First-principles data

r2SCAN+rVV10 run on Ag2SrBaSb2 (space group P-3m1) finished: energy above the convex hull = 0.0 meV per atom, cohesive energy Ec = 3.58 eV per atom, volumetric mass density = 6.42 g/cc, formation energy with SOC = -0.900 eV per atom
r2SCAN+U run on WZrBa2O6 (space group I4/mmm) finished: energy above the convex hull = 32 meV per atom, volumetric mass density = 7.51 g/cc
r2SCAN+rVV10 run on GaLaBa2Te5 (space group Cmc21) finished: energy above the convex hull = 13 meV per atom, cohesive energy Ec = 4.27 eV per atom, volumetric mass density = 5.64 g/cc, formation energy with SOC = -1.575 eV per atom
r2SCAN+rVV10 run on Na2EuMgSb2 (space group Pmc21) finished: energy above the convex hull = 0.0 meV per atom, cohesive energy Ec = 2.85 eV per atom, volumetric mass density = 4.54 g/cc, formation energy with SOC = -0.835 eV per atom